Simulation summary

* Sr3In2Ge (Cmcm, No. 63): isotropic Eliashberg theory in r2SCAN isotropic Eliashberg Tc (r2SCAN, SOC-corrected where applicable) 0.0 K
* HgTl2In (Cmmm): r²SCAN magnetic moment 0.00 Bohr magnetons per atom
* Na3Hg4Tl2 (Cccm, No. 66): r²SCAN plasma energy ħω_p (r2SCAN) 4.80 eV, electrical resistivity of a square nanowire 8 nm wide at room temperature (r2SCAN) 22.9 micro-ohm cm, phonon-limited resistivity at 77 K from the Ziman formula (r2SCAN) 7.27 micro-ohm cm, electron transport lifetime τtr at room temperature (Drude model, r2SCAN) 7.2 fs, temperature coefficient of the phonon-limited resistivity at room temperature in r2SCAN 0.336 % per K, resistivity anisotropy ρ_max/ρ_min (r2SCAN) 3.94
* Hf3Cu4Si2 (P-62m, No. 189), start: PBEsol: G0W0@PBEsol τe at 2 eV (G₀W₀, PBEsol starting point) 6.6 fs, electron IMFP at 2 eV from PBEsol-based G0W0 1.7 nm, G0W0/PBEsol hot-hole lifetime at 2 eV 8.8 fs, hole λ_inel (2 eV, G₀W₀ on PBEsol) 2.1 nm, electron IMFP at 5 eV from PBEsol-based G0W0 0.7 nm